We ran r2SCAN on fluorine trapped by the silicon vacancy in nickel silicide (Ni2Si) [Pnma, orthorhombic] (F in 10-fold Ni coordination) and found that its Bader charge of F is -0.75 e and its Bader volume of F is 9.1 Å³. We ran r²SCAN+rVV10 on polar orthorhombic (Pca21) HfO2 with Ce on 6.25% of the cation sites ((111) film at +2% biaxial strain, one quasi-random Hf30Ce2O64 cell, uniform polarization reversal with oxygen crossing the cation planes, through Pbcm) and found that its volume per cation site (at the transition state) is 33.76 Å³ and its theoretical band gap (at the transition state) is 2.25 eV. When layered hexagonal phase of GaN with an yttrium cation fraction of 25%, constrained to stay flat (no applied stress, one SQS realization with cell contents Ga36Y12N48) is calculated with r2SCAN (remark: not checked against measurements), the energy relative to the wurtzite phase is 317.5 meV per formula unit. When the gas-phase dissociative ionization e⁻ + Mg(EtCp)2 → Mg(EtCp)⁺ + EtCp + 2 e⁻ is calculated with PBE0-D3(BJ)//ωB97X-D3(BJ) (remark: not checked against measurements), the thermochemical threshold energy at 0 K is 9.73 eV. When the reaction O-[C3H9Si]* + MoCl5 → O-MoCl4* + [C3H9Si]Cl at a full inhibitor layer of (dimethylamino)trimethylsilane (bound by SiMe3(NMe2) + H* → SiC3H9* + C2H7N; 2.0 per nm²), less one molecule per cell, on (0001) surface of β-Si3N4 with 6.0 OH and 6.0 NH groups per square nanometre (supercell area of 1.50 nm²) is calculated with HSE06-D3(BJ)//r²SCAN+rVV10 (remark: not checked against measurements; the slab has a lower form), the reaction energy (from the separated reactants to the adsorbed products) is -0.51 eV and the reaction energy (from the separated reactants to the separated products) is 0.03 eV. We ran rev-vdW-DF2//r²SCAN+rVV10 on the reaction O-H* + SiMe3(OEt) → O-SiMe2(OEt)* + CH4 (first ligand exchange) on amorphous SiO2 with a surface OH concentration of 4.1 per nm² (surface supercell of 1.45 nm²) (remark: r2SCAN+rVV10 missed its lab check on barriers; a higher saddle may lie on the way; one patch of a glass that a learned potential made; the saddle covers only part of the step) and found that its activation barrier (from the adsorbed state) is 1.66 eV, its transition-state energy (relative to the separated reactants) is 0.63 eV, its reverse barrier (from the adsorbed products) is 2.33 eV and its overall barrier (largest rise from any state to a later one, desorption included) is 1.66 eV. When the fragmentation of gas-phase TiCl(NH2)3⁺ to NH2⁺ and neutral TiCl(NH2)2 is calculated with ωB97M-V//ωB97X-D3(BJ) (remark: not checked against measurements), the dissociation energy at 0 K is 5.84 eV. We ran HSE06 on an O vacancy near the interface of amorphous HfO2 on amorphous InGa3Zn2O8 (6.3 Å into the amorphous InGa3Zn2O8 from interface 2, at a site bonded to 3 Ga + 1 Zn) (remark: one site in one model; shallow levels aren't counted; a nearby site is lower; a lower state of another sort isn't counted; a lower structure may be missing) and found that its stable charge with the Fermi level at the VBM of amorphous InGa3Zn2O8 is 2 e and its stable charge with the Fermi level at the CBM of amorphous InGa3Zn2O8 is 0.00 e. We ran r²SCAN on r²SCAN+rVV10 geometries on a surface Si atom (bonded to 2 Si and 3 Ti, and to O of the adsorbate; level with the adsorbate-free surface's top heavy atom) beside intact adsorbed acetone on bare C54-TiSi2(001) (coverage 0.64 per nm²) (remark: the thin slab distorts; the surface is metastable, as it has a lower form) and found that its Bader charge of Si (ground state) is 0.17 e and its Bader charge of Si (with the core hole, counting its charge) is -0.35 e. When the perovskite modification of SrTiO3 ((110)-oriented film under -0.5% epitaxial strain, P1 symmetry, pseudocubic axes a ≤ b, monodomain at 0 K and fixed strain) is calculated with PBEsol (remark: the same calculation in r2SCAN+rVV10 missed its lab check; a very soft mode makes the permittivity uncertain normal to the film; functionals disagree on whether it's polar; the cell is polar, so this may be a frozen ferroelectric's response; its symmetry isn't settled; omits the quantum motion that keeps real SrTiO3 non-polar), the mean static permittivity is 720, the static permittivity normal to the film is 1040, the static permittivity along a is 710, the static permittivity along b is 610 and the static permittivity along c is 840. When the gas-phase dissociation WHCl4 → WHCl3 + Cl is calculated with PBE0-D3(BJ)//ωB97X-D3(BJ) (remark: not checked against measurements), the bond dissociation energy at 0 K is 2.95 eV. We ran r²SCAN-D4//ωB97X-D3(BJ) on the gas-phase dissociative ionization e⁻ + WOCl3 → WCl3⁺ + O + 2 e⁻ (remark: not checked against measurements; a ground state's spin is unsure) and found that its thermochemical threshold energy at 0 K is 15.31 eV. We ran r²SCAN+rVV10 on polar orthorhombic HfO2 (S.G. 29, Pca21), 3.12% O site vacancies, uncompensated ((111) film at -2% biaxial strain, Hf32O62 cell, uniform polarization reversal with the polar and spacer layers swapping roles) (remark: this method missed its lab check; real films switch at far lower fields) and found that its intrinsic coercive field from the path's steepest slope (forward) is 15.9 MV/cm and its intrinsic coercive field from the path's steepest slope (backward) is 11.9 MV/cm. When a substitutional Nb impurity at the Sn site (Nb_Sn) in rutile SnO2 [P42/mnm, tetragonal] (defect charge +1, conc. 1E20 cm-3, temp. 300 K, relaxation-time approx., w/o free-carrier scattering) is calculated with r²SCAN + T-matrix and Boltzmann transport (remark: this method missed its lab check on dopants that give free carriers; the defect's scattering is probably a little low; the change in the bonds probably reaches beyond the atoms calculated), the phonon frequency (below which 50% of the heat is carried) is 2.9 THz and the phonon mean free path (below which 50% of the heat is carried) is 78 nm. When a free-standing (010) film of 4 cation layers cut from monoclinic (P21/c) HfO2 (bare) is calculated with r²SCAN+rVV10 (remark: not checked against measurements; it may have no barrier to the lower form; only metastable), the mean cation Bader charge in cation layer 1 (counted from the surface, mean of both faces) is 2.58 e and the mean cation Bader charge in cation layer 2 (counted from the surface, mean of both faces) is 2.65 e. We ran r2SCAN on Al-vacancy-assisted migration of Al-site Hf in 2H-AlN (path: the lowest for long-range travel, charge -2) (remark: not checked against measurements) and found that its migration barrier is 3.00 eV. When an O atom (bonded to 2 In and 2 Ga at 1.91 to 2.28 Å) in a-In–Ga–Zn–O with cation ratio In:Ga:Zn = 3:1:2 (sample 2, generated by quenching, no defect introduced) is calculated with r²SCAN with semicore states (remark: such values missed their lab check; a learned potential made the glass), the quadrupole coupling C_Q of ¹⁷O is -2.60 MHz. When the initial uptake of MoO2Cl2 after the inhibitor butanal (100 Pa; a full layer wherever it stays) on bare Mo(110) versus hydroxylated monoclinic ZrO2(-111), with 4.5 bridging OH per nm² (10 Pa precursor partial pressure) is calculated with transition-state theory on rev-vdW-DF2//r²SCAN+rVV10 (no better than guessing on published processes) (remark: this method missed its lab check on sticking probabilities; first steps on ideal surfaces, not a film's selectivity; this approach missed its lab check on selectivity; uptake on Mo(110) is rough; uptake on ZrO2 is rough), the log10 of the uptake rate on Mo(110) over that on ZrO2 (250 °C) is -13.5 and the log10 of the uptake rate on Mo(110) over that on ZrO2 (400 °C) is -11.6. We ran r²SCAN on r²SCAN+rVV10 geometries on a C atom (bonded to 3 H and C; one of 2 alike) of intact adsorbed iPrOH on hydroxylated m-ZrO2(-111) at a bridging OH coverage of 4.5 nm⁻² (θ = 0.75 nm⁻²) (remark: a bond of the surface opens) and found that its Bader charge of C (ground state) is 0.15 e, its Bader charge of C (with the core hole, counting its charge) is -1.08 e and its adsorbate's gain of Bader electrons with the core hole (which overstates the charge transfer) is 0.11. When TiBr4 adsorbed on an aluminum-terminated γ-TiAl(110) slab is calculated with detailed balance with unit sticking on r²SCAN+rVV10//rev-vdW-DF2 (remark: the same calculation in rev-vdW-DF2 missed its lab check on binding energies; the slab's lower magnetic state isn't used), the log10 of the desorption rate constant in s⁻¹ (200 °C) is -9.1, the log10 of the desorption rate constant in s⁻¹ (300 °C) is -4.5 and the log10 of the desorption rate constant in s⁻¹ (400 °C) is -1.3. When Si-Si bond breaking in SiH2(OH)-Si(SiH3)2GeH3 (cluster model of SiGe, etchant: HF, solvent: water) (extra explicit waters: 3, etchant: 1 M, mechanism: associative) is calculated with ωB97M-V/SMD//B3LYP-D4 (remark: this method missed its lab check), the gas-phase electronic part of the Gibbs energy barrier at 25 °C is 7.6 kJ/mol, the continuum solvation part of the Gibbs energy barrier at 25 °C is -17.3 kJ/mol, the zero-point part of the Gibbs energy barrier at 25 °C is 6.0 kJ/mol, the thermal enthalpy part of the Gibbs energy barrier at 25 °C is -3.5 kJ/mol and the entropic (-TΔS) part of the Gibbs energy barrier at 25 °C is 60.8 kJ/mol. We ran ωB97X-D3(BJ) on gaseous BMe2I⁺ (doublet, cation of: iododimethylborane) and found that its zero-point energy is 2.084 eV. When layer-ordered wurtzite GaN with Sc on 25% of cation sites, filling one basal plane after the next adjacent one (Ga36Sc12N48 supercell, zero stress) is calculated with r2SCAN (remark: not checked against measurements), the static permittivity perpendicular to c (at fixed strain) is 10.81 and the static permittivity along c (at fixed strain) is 11.46. When B substituting for one Al atom at a depth of 4.2 Å in Al/Ni-terminated NiAl(110) is calculated with BEEF-vdW on rescaled rev-vdW-DF2 geometries (remark: the same calculation in rev-vdW-DF2 missed its lab check on pure metals), the substitution energy (B taken from gaseous BH3 minus 3/2 H2, Al returned to solid Al) is 1.31 eV. We ran r²SCAN-D4//ωB97X-D3(BJ) on the gas-phase DEA reaction CH3CF3 + e⁻ → CF3CH2⁻ + H (parent molecule: 1,1,1-trifluoroethane) (remark: not checked against measurements) and found that its thermochemical threshold energy at 0 K is 2.97 eV. We ran HSE06 ΔSCF on r²SCAN geometries on a Ga atom (with a share of the trapped electrons; neighbours O at 1.88, 1.90, 1.98 and 2.01 Å; nearest metal In at 2.62 Å; 4.37 Å from the defect) at interstitial H (charge -1; as a hydroxyl; nearest metals Ga at 2.2 Å, In at 2.5 Å, Zn at 2.6 Å, Ga at 2.7 Å and Ga at 2.8 Å) in a-InGaZnO4 (cooling rate 3 K/ps) (remark: not checked against measurements; a learned potential made the glass; it may ionize in a larger cell; metals trap two of the electrons, and in HSE06 such forms are almost never as stable as charge +1; includes a lasting rearrangement of the glass; without the cell's charged background, about 0.2 eV higher per unit of positive charge) and found that its core-level Ga 2p binding-energy shift (relative to its element's mean in the defect-free film) is -0.23 eV. We ran r²SCAN ΔSCF on HSE06 geometries on an O atom (bonded to 1 Zn at 1.95 Å and 2 Hf at 2.05 to 2.16 Å; 4.1 Å from the defect's centre; at the interface) at an O vacancy with added 2 H (charge +4; 1.2 Å into the amorphous InGaZn4O7 from the interface) in a stack of a-HfO2 on a-InGaZn4O7 (remark: atoms' shifts narrowly missed their lab check; one small model of the interface; includes a wider rearrangement of the stack; the passivant doesn't stay bonded at the defect) and found that its core-level O 1s binding-energy shift (relative to the mean line inside the amorphous InGaZn4O7 without the defect) is -0.17 eV. When the electron-induced heterolytic cleavage CaBr2 → CaBr⁺ + Br⁻ in the gas phase is calculated with r²SCAN-D4//ωB97X-D3(BJ) (remark: not checked against measurements), the thermochemical threshold energy at 0 K is 6.98 eV. We ran r2SCAN on a Zn atom (bonded to 3 O and 1 H; to 4 O without the defect; 1.67 Å from the defect) at interstitial H (charge -1; as H on metal; nearest metals Zn at 1.7 Å, Zn at 1.7 Å, Ga at 2.8 Å, Ga at 3.0 Å and Ga at 3.4 Å) in amorphous In-Ga-Zn oxide (In:Ga:Zn = 1:3:2) (remark: not checked against measurements; a learned potential made the glass; usually not the lowest form at this charge; without the cell's charged background, about 0.2 eV higher per unit of positive charge; with the core hole its sign may differ) and found that its initial-state Zn 1s binding-energy shift (relative to its element's mean in the defect-free film) is 0.36 eV and its initial-state Zn 1s binding-energy shift (relative to the same atom without the defect) is -0.13 eV. We ran r²SCAN + T-matrix and Boltzmann transport on a substitutional Nb impurity at the Mg site (Nb_Mg) in periclase (MgO) (+3 charge state, 1 × 10²⁰ defects per cm³, excluding phonon scattering by free carriers) (remark: this method missed its lab check on dopants that give free carriers; the defect's scattering is probably a little low) and found that its mean phonon-defect scattering rate (2 THz) is 1.1 ns⁻¹, its mean phonon-defect scattering rate (3 THz) is 7.3 ns⁻¹, its mean phonon-defect scattering rate (4 THz) is 56 ns⁻¹, its mean phonon-defect scattering rate (6 THz) is 180 ns⁻¹, its mean phonon-defect scattering rate (8 THz) is 160 ns⁻¹ and its mean phonon-defect scattering rate (12 THz) is 230 ns⁻¹. We ran HSE06 on polar o-Hf0.5Zr0.5O2 co-doped on the cation sublattice with Sc (12.5%) and Ta (12.5%) (zero external stress, one Hf12Zr12Sc4Ta4O64 SQS supercell, one domain, index 1 for the long axis and 3 for the polar axis, pointing along P relative to fluorite) (remark: not checked against measurements) and found that its piezoelectric constant d33 is -1.7 pm/V, its piezoelectric constant d31 is -6.3 pm/V, its piezoelectric constant d32 is -1.8 pm/V, its piezoelectric constant d15 is -5.4 pm/V, its piezoelectric constant d24 is 5.9 pm/V and its piezoelectric constant d33,f of a clamped film (along c) is -3.65 pm/V. When a substitutional Y impurity at the Zr site (Y_Zr) in zircon-type ZrSiO4 (at the chemical-potential limit giving the lowest formation energy, Δμ(Y) = -8.33 eV, Δμ(Zr) = -9.04 eV (elemental references)) is calculated with r²SCAN with HSE06 band edges + a polaron self-interaction correction (remark: not checked against measurements), the formation energy with Fermi level at valence band top (charge 0) is 2.12 eV.